Calculated properties

* BaCaGa4O8 (space group Imm2), hole carriers: HSE06 + SOC (S²σ/τ)_max at T = 300 K 10 ×10¹⁰ W/(m K² s), (S²σ/τ)_max at T = 600 K 17 ×10¹⁰ W/(m K² s), (S²σ/τ)_max at T = 900 K 19 ×10¹⁰ W/(m K² s)
* SnF4 (space group I41/a), at 600 K: r2SCAN cubic anharmonic force as a percentage of the harmonic force at classical thermal displacements 21, four-phonon percentage of the total scattering rate of heat-carrying phonons 13, wave-like tunneling share of κL in percent 25
* CuPt-ordered AlAs2Ga (space group R3m), hole carriers: HSE06 + SOC (S²σ/τ)_max at T = 300 K 8.5 ×10¹⁰ W/(m K² s), (S²σ/τ)_max at T = 600 K 31 ×10¹⁰ W/(m K² s), (S²σ/τ)_max at T = 900 K 61 ×10¹⁰ W/(m K² s)
* Cl4Cs2I2Pd (space group I4/mmm): r2SCAN + SOC (remark: The undoped crystal's own electrons and holes change the coefficient by 10 μV/K or more up to 10¹⁸ per cm³ at 600 K and up to 10¹⁹ at 900 K, and the second set's often at heavier doping and lower temperature too. Those values, of which some even have their sign reversed, hang on the gap, and on giving electrons and holes the same relaxation time. r2SCAN usually makes a gap too narrow. HSE06 gives these bands a gap of 1.30 eV) conductivity-to-relaxation-time ratio (undoped, a direction, 600 K) 0.0026 ×10¹⁸ per Ω m s, conductivity-to-relaxation-time ratio (undoped, a direction, 900 K) 0.036 ×10¹⁸ per Ω m s, ratio of c-axis electrical conductivity to relaxation time at 600 K without doping 0.055 ×10¹⁸ per Ω m s, ratio of c-axis electrical conductivity to relaxation time at 900 K without doping 1.0 ×10¹⁸ per Ω m s
* Rb2HgS2 (space group Pbcm): r2SCAN Fröhlich binding energy for holes 155 meV, electron Fröhlich polaron binding energy 58 meV
* Cl6CsLaRb2 (space group R3): r2SCAN+rVV10 (remark: has imaginary modes) largest imaginary phonon frequency -14 cm⁻¹, highest phonon frequency ω_max 252 cm⁻¹, highest long-wavelength LO phonon frequency ωLO 252 cm⁻¹
* γ-P3N5 (space group Imm2), holes: r2SCAN + SOC Seebeck coefficient α for a doping density of 1e+18/cm³ at 600 K 725 μV K⁻¹, Seebeck coefficient α for a doping density of 1e+19/cm³ at 600 K 527 μV K⁻¹, Seebeck coefficient α for a doping density of 1e+20/cm³ at 600 K 330 μV K⁻¹, Seebeck coefficient α for a doping density of 1e+21/cm³ at 600 K 141 μV K⁻¹
* BFN2Sr2 (space group Pnma), evaluated at temperature T = 300 K: r2SCAN a-axis phonon thermal conductivity κph 2.7 W/m-K, b-direction phonon thermal conductivity kph 4.4 W/m-K, phonon thermal conductivity parallel to c 1.9 W/m-K